First-principles data

ωB97M-V//r²SCAN+rVV10 predicts that a full inhibitor layer of 1-hexyne (bound by BuCCH + H* → C6H11*) on amorphous Al2O3 film surface with an areal OH density of 7.2/nm² (1.11 nm² cell, 3.6 molecules per nm²) (remark: r2SCAN+rVV10 missed its lab check on layers' densities and losses; one patch of a glass that a learned potential made; sensitive to the site; the slab has a lower form; this layer may not form) has a mean reaction energy per molecule of -1.86 eV and a reaction energy of putting back the most weakly held molecule of -1.75 eV.
optB88-vdW//r²SCAN+rVV10 predicts that a full inhibitor layer of p-toluidine (bound by toluidine + OH* → C7H8N* + H2O) on amorphous SiO2 film surface with an areal OH density of 4.1/nm² (1.45 nm² cell, 3.4 molecules per nm²) (remark: r2SCAN+rVV10 missed its lab check on layers' densities and losses; one patch of a glass that a learned potential made; the full layer is unfavourable at 200 °C and 100 Pa; the slab has a lower form; this layer may not form) has a mean reaction energy per molecule of -0.05 eV and a reaction energy of putting back the most weakly held molecule of -0.15 eV.
rev-vdW-DF2//r²SCAN+rVV10 predicts that a full inhibitor layer of 2,2,6,6-tetramethyl-3,5-heptanedione (enol) (bound by Hthd → C11H19O2* + ½ H2) on clean Cu(111) surface (1.48 nm² cell, 1.3 molecules per nm²) (remark: r2SCAN+rVV10 missed its lab check on layers' densities and losses) has a mean reaction energy per molecule of -0.38 eV and a reaction energy of putting back the most weakly held molecule of -0.35 eV.
RPBE//r²SCAN+rVV10 predicts that a full inhibitor layer of N,N-dimethylaniline (bound by PhNMe2 → C8H10N* + ½ H2) on clean W(110) surface (1.48 nm² cell, 2.0 molecules per nm²) (remark: r2SCAN+rVV10 missed its lab check on layers' densities and losses) has a mean reaction energy per molecule of -0.12 eV and a reaction energy of putting back the most weakly held molecule of 0.62 eV.
optB88-vdW//r²SCAN+rVV10 predicts that a full inhibitor layer of 3-hexyne (bound by hexyne → C6H9* + ½ H2) on clean Ru(0001) surface (1.57 nm² cell, 3.2 molecules per nm²) (remark: r2SCAN+rVV10 missed its lab check on layers' densities and losses) has a mean reaction energy per molecule of -2.32 eV and a reaction energy of putting back the most weakly held molecule of -1.17 eV.
optB88-vdW//r²SCAN+rVV10 gives a full inhibitor layer of phenol (bound by phenol → C6H5O* + H*, opening a bond of the surface) on a-Si3N4 surface bearing 4.3 NH2 groups and 4.3 NH groups per nm² (1.16 nm² cell, 1.7 molecules per nm²) (remark: r2SCAN+rVV10 missed its lab check on layers' densities and losses; one patch of a glass that a learned potential made; sensitive to the site; the slab has a lower form) a mean reaction energy per molecule of -1.85 eV and a reaction energy of putting back the most weakly held molecule of -1.89 eV.